Calculated properties

Compound; System; Functional; Remark; Result
F-terminated amorphous HfO2 (6.7 F nm⁻²); reaction HfCl4 → HfCl3* + Cl*, supercell area of 1.19 nm²; r2SCAN+rVV10; "this method missed its lab check on barriers; a lower path may exist; an unconfirmed saddle; one patch of a glass that a learned potential made; the saddle may be that of another motion; the slab has a lower form"; transition-state energy (relative to the separated reactants) -1.43 eV
methylated a-SiO2 (SiOCH model) with 2.8 Si-CH3 and 1.4 OH per nm²; "reaction [C7H17NO2Si]H* + Ru(EtCp)2 → [C7H17NO2Si]Ru(EtCp)* + EtCpH (Ru(EtCp)2 = bis(ethylcyclopentadienyl)ruthenium) at a full inhibitor layer of (3-aminopropyl)triethoxysilane (bound by APTES + H* → SiC7H18NO2* + C2H6O; 0.7 per nm²), supercell area of 1.45 nm²"; rev-vdW-DF2//r2SCAN+rVV10; "not checked against measurements; an unconfirmed saddle; one patch of a glass that a learned potential made; the slab may have a lower form"; "transition-state energy (relative to the separated reactants) 1.36 eV; activation barrier (from the adsorbed state) 2.12 eV"
bare W(110); "reaction WF6 → WF5* + F* at a full inhibitor layer of aniline (bound by aniline → C6H6N* + ½ H2; 2.7 per nm²), less one molecule per cell,, 1.48 nm² cell"; rev-vdW-DF2//r2SCAN+rVV10; not checked against measurements; "transition-state energy (relative to the separated reactants) -2.73 eV; activation barrier (from the adsorbed state) 0.14 eV; shift of the transition-state energy by the inhibitor (inhibited less uninhibited surface, each at its best site) -1.16 eV; reaction energy (from the separated reactants to the adsorbed products) -2.87 eV"
Ru(0001) (clean surface); "reaction RuO4 → RuO3* + O* at a full inhibitor layer of 1-octanethiol (bound by OctSH → C8H17S* + ½ H2; 5.7 per nm²), supercell area of 1.57 nm²"; r2SCAN+rVV10; "not checked against measurements; from a constrained structure, not a true saddle; the inhibitors move aside, over an unknown barrier; the top may be a constrained point on the way into the layer"; "transition-state energy (relative to the separated reactants) -0.18 eV; shift of the transition-state energy by the inhibitor (inhibited less uninhibited surface, each at its best site) 5.08 eV"
Cu(111) (clean surface); "reaction [C4H9S]* + Ru(EtCp)(dmpd) → dmpd* + [C4H9S]Ru(EtCp) (Ru(EtCp)(dmpd) = (2,4-dimethylpentadienyl)(ethylcyclopentadienyl)ruthenium) at a full inhibitor layer of butanethiol (bound by BuSH → C4H9S* + ½ H2; 6.1 per nm²), supercell area of 1.48 nm²"; r2SCAN+rVV10; "not checked against measurements; a surface atom is drawn up, over an unknown barrier; an inhibitor lifts off the surface, over an unknown barrier; from a constrained structure, not a true saddle; its electronic state is in doubt"; "transition-state energy (relative to the separated reactants) 4.98 eV; activation barrier (from the adsorbed state) 5.41 eV"
bare TiN(100) slab; "reaction [C6H6N]* + Si2Cl6 → Cl* + [C6H6N]Si(SiCl3)Cl2 at a full inhibitor layer of aniline (bound by aniline → C6H6N* + ½ H2; 4.5 per nm²), supercell area of 1.78 nm²"; r2SCAN+rVV10; "not checked against measurements; a higher saddle may lie on the way"; transition-state energy (relative to the separated reactants) 2.14 eV